First-principles data

compound & system & functional & remark & segregation energy relative to the most stable site in bulk Mo (negative = favourable) [eV] \\
\hline
C diffusion along the coincidence interface of Mo(110) with N-terminated wurtzite AlN(000-1) & matched at 6:5 surface cells, rotated by 19.5°, AlN strained by 1.4% and -0.6% & PBEsol & the same calculation in r2SCAN missed its lab check; an idealized interface; some host atoms leave their sites in the lowest form & -1.05 \\